compound	space group	system	method	remark	E_vac − E_VBM [eV]
IrBiSe	P213	(001) surface, 6.3 Å film	r2SCAN	-	4.73
BaPb4Se5	Immm	(010) surface, 9.3 Å film	HSE06	-	4.75
orthorhombic Rb2KOCl (1 1 0)	No. 63	7.9 Å slab	optPBE-vdW	-	2.25
rhombohedral CsAuF6 (11-20)	No. 166	12.1 Å slab	HSE12	-	10.94
Na3Ba3PBi2	P-62m	(10-10) surface, 14.5 Å film	HSE06	-	3.11
BaSrSi	F-43m	(110) surface, 10.9 Å film	N12-SX	-	2.53
monoclinic InGa5Te3Se3	No. 8	two-dimensional (2D) nanosheet, 2-layer stack	r2SCAN+D3(BJ)	doubtful	5.32
tetragonal Gd2CuO4 (1 0 0)	No. 139	3.9 Å slab	r2SCAN	-	5.27
monoclinic Cs2TlAs (0 1 0)	No. 11	9.9 Å slab	TASK	-	1.83
cubic Cs2ThCl6 (1 1 1)	No. 225	12.3 Å slab	TASK	-	7.65
hexagonal LiO (11-20)	No. 187	9.3 Å slab	r2SCAN	-	4.08
monoclinic Ga4AlN3P2 (1 0 0)	No. 5	7.7 Å slab	vdW-DF3-opt2	doubtful: the cells may differ in a second way, such as a distortion that only some of them made, so their differences needn't come from the stated change	5.60
tetragonal Ag2InBS4 (1 0 0)	No. 82	11.1 Å slab	HSE06	-	5.67
rhombohedral InNiO3 (11-20)	No. 161	10.4 Å slab	HSE06	-	7.02
cubic RuSeTe (0 0 1)	No. 198	12.3 Å slab	LAK	-	5.05
RhSbS	P213	(001) surface, 12.0 Å film	r2SCAN+rVV10	-	5.06